## Cs₂K₄I₅Br (Amm2)
DFT (PBEsol) results
hole mass (harmonic mean over directions): 1.094 m_e
highest zone-centre vibration of the computed cell: 115.8 cm⁻¹
energy of mixing from CsK2Br3 and CsK2I3 in the I4/mmm structure: 8.854 meV/atom

## VFe₄Al₃ (P4/mmm), substitutional tin impurity at the aluminum site (site 2 of 2), 1 in 12
r2SCAN meta-GGA results
remark: doubtful: the average over energy may be far from the value at the Fermi level itself, and can even change the other way
spin polarisation near the Fermi level: -8.53 %

## Cs₄KH₅(112̄0) surface (R3̄m), 6.5 Å film
DFT-LDA results
electron affinity: 1.09 eV

## ScTi₂InC (P4/mmm), neutral indium vacancy, 30-atom cell
DFT (PBEsol) results
density of states within about 0.4 eV of the Fermi level: 0.835 states/eV per atom